Simulation summary

At the r2SCAN + one-dimensional multiphonon theory with HSE06 coupling level, H in an interstitial position adjacent to a substitutional vanadium impurity at the Si site in 4H-SiC [No. 186] (quasi-cubic Si site, spin moment 1 μB in charge state +1 and 2 μB in charge state 0) (remark: from an extrapolated curve; other routes probably dominate; such values missed their lab check badly, and real capture can be far faster) shows a direct multiphonon electron capture cross-section at 300 K, charge state +1 of 7.9e-20 cm².
According to HSE06 + one-dimensional multiphonon theory, the O vacancy adjacent to a substitutional S impurity at the O site (VO–SO) in wurtzite ZnO [No. 186] (overall spin moment 1 μB when the defect charge is +1, 0 μB when it is 0) (remark: one charge is never the lowest (negative U); other routes probably dominate; such values missed their lab check badly, and real capture can be far faster) has a direct nonradiative multiphonon hole capture cross section at T = 300 K, initial charge state 0 of 2.9e-17 cm², a direct nonradiative multiphonon hole capture cross section at T = 150 K, initial charge state 0 of 2.4e-17 cm², a direct nonradiative multiphonon hole capture cross section at T = 450 K, initial charge state 0 of 3.2e-17 cm², a direct multiphonon rate coefficient for hole capture at T = 300 K into the defect with initial charge q = 0 of 2.6e-10 cm³/s and an activation energy of the hole capture cross section near 300 K for charge state 0 of 0.01 eV.